Simulation summary

| Crystal | Symmetry | System | Method | Remark | Result |
|---|---|---|---|---|---|
| TiS3 | P21/m | - | an independent-particle absorption spectrum (r2SCAN+D4, shifted to HSE06's gap) | 0.57 eV above the gap | photon energy at which absorption reaches 1 per μm 1.64 eV |
| Sn2SBr2 | P-3m1 | - | an independent-particle absorption spectrum (r2SCAN+rVV10, shifted to HSE06's gap) | - | photon energy at which absorption reaches 1 per μm 1.82 eV; electronic permittivity by independent particles 8.72; spread of the onset of absorption between polarisations 0.78 eV; calculated height of the onset of absorption above the band gap 0.59 eV |
| Li4SrAs2 | R-3m | - | r2SCAN+rVV10 with independent particles and r2SCAN+rVV10's gap, where absorption reaches 1 per μm | by direct transitions alone, 1.02 eV above the indirect gap | photon energy at which absorption reaches 1 per μm 2.27 eV |
| Cs2S2O7 | P1 | gap: HSE06, wavelength: 589, thickness: 500 | PBEsol with independent particles and HSE06's gap, where absorption reaches 1 per μm | - | photon energy at which absorption reaches 1 per μm 8.04 eV |
| Sr7Ge2Te2S7 | Pmn21 | - | an independent-particle absorption spectrum (r2SCAN, shifted to HSE06's gap) | by direct transitions alone, 0.12 eV above the indirect gap | photon energy at which absorption reaches 1 per μm 1.22 eV |
| In2HfBr6 | P-3 | - | r2SCAN+rVV10 with independent particles and HSE06's gap, where absorption reaches 1 per μm | by direct transitions alone, 0.39 eV above the indirect gap | photon energy at which absorption reaches 1 per μm 3.48 eV |
| GaTeCl | Pca21 | - | an independent-particle absorption spectrum (r2SCAN+D4, shifted to HSE06's gap) | by direct transitions alone, 0.14 eV above the indirect gap | photon energy at which absorption reaches 1 per μm 3.49 eV |
| BSeF | Amm2 | - | r2SCAN+rVV10 with independent particles and HSE06's gap, where absorption reaches 1 per μm | by direct transitions alone, 0.46 eV above the indirect gap | photon energy at which absorption reaches 1 per μm 3.39 eV |
| Rb3OBr | Pm-3m | - | r2SCAN+rVV10 with independent particles and r2SCAN+rVV10's gap, where absorption reaches 1 per μm | - | photon energy at which absorption reaches 1 per μm 0.93 eV |
| RbInI2 | P4/mmm | - | r2SCAN+rVV10 with independent particles and r2SCAN+rVV10's gap, where absorption reaches 1 per μm | by direct transitions alone, 0.73 eV above the indirect gap | photon energy at which absorption reaches 1 per μm 3.02 eV |
| RbMgSb | P4/nmm | - | r2SCAN+rVV10 with independent particles and r2SCAN+rVV10's gap, where absorption reaches 1 per μm | by direct transitions alone, 0.39 eV above the indirect gap | photon energy at which absorption reaches 1 per μm 1.87 eV |
| Rb2OTe | Cmc21 | - | r2SCAN with independent particles and HSE06's gap, where absorption reaches 1 per μm | by direct transitions alone, 0.07 eV above the indirect gap | photon energy at which absorption reaches 1 per μm 3.13 eV |
| WB2O6 | Cm | gap: HSE06, wavelength: 589, thickness: 500 | r2SCAN with independent particles and HSE06's gap, where absorption reaches 1 per μm | by direct transitions alone, 0.43 eV above the indirect gap | photon energy at which absorption reaches 1 per μm 4.97 eV |
| WS2 | R-3m | gap: HSE06, wavelength: 589, thickness: 500 | r2SCAN+D4 with independent particles and HSE06's gap, where absorption reaches 1 per μm | by direct transitions alone, 0.51 eV above the indirect gap | photon energy at which absorption reaches 1 per μm 2.28 eV |
| Rb3NbS4 | I-43m | - | an independent-particle absorption spectrum (r2SCAN+D3, shifted to HSE06's gap) | - | photon energy at which absorption reaches 1 per μm 3.22 eV; electronic permittivity by independent particles 4.13; spread of the onset of absorption between polarisations 0.00 eV; calculated height of the onset of absorption above the band gap 0.00 eV |
| KAsP2O8 | P-3 | - | r2SCAN with independent particles and HSE06's gap, where absorption reaches 1 per μm | by direct transitions alone, 0.30 eV above the indirect gap | photon energy at which absorption reaches 1 per μm 5.72 eV |
| MgAsS3 | C2/m | - | r2SCAN with independent particles and HSE06's gap, where absorption reaches 1 per μm | by direct transitions alone, 0.24 eV above the indirect gap | photon energy at which absorption reaches 1 per μm 3.45 eV |
| Zr2SnO5 | P21/c | - | r2SCAN with independent particles and HSE06's gap, where absorption reaches 1 per μm | by direct transitions alone, 0.26 eV above the indirect gap | photon energy at which absorption reaches 1 per μm 3.36 eV |
| K2Na3Au5H15 | I4/mmm | - | an independent-particle absorption spectrum (r2SCAN, shifted to HSE06's gap) | by direct transitions alone, 0.07 eV above the indirect gap | photon energy at which absorption reaches 1 per μm 1.33 eV |
| K2SeF6 | P-3m1 | - | r2SCAN with independent particles and HSE06's gap, where absorption reaches 1 per μm | by direct transitions alone, 0.48 eV above the indirect gap | photon energy at which absorption reaches 1 per μm 5.73 eV |
| LiGeSbTe3 | Cc | gap: own, wavelength: 589, thickness: 500 | r2SCAN+rVV10 with independent particles and r2SCAN+rVV10's gap, where absorption reaches 1 per μm | - | photon energy at which absorption reaches 1 per μm 0.56 eV |
| Sr3MgTiN4 | Pnna | - | r2SCAN with independent particles and HSE06's gap, where absorption reaches 1 per μm | - | photon energy at which absorption reaches 1 per μm 2.92 eV |
| SrAs | P63/mmc | gap: own, wavelength: 589, thickness: 500 | r2SCAN with independent particles and r2SCAN's gap, where absorption reaches 1 per μm | - | photon energy at which absorption reaches 1 per μm 0.50 eV |
| SnSbBr | P3m1 | - | r2SCAN+rVV10 with independent particles and r2SCAN+rVV10's gap, where absorption reaches 1 per μm | by direct transitions alone, 0.20 eV above the indirect gap | photon energy at which absorption reaches 1 per μm 1.37 eV |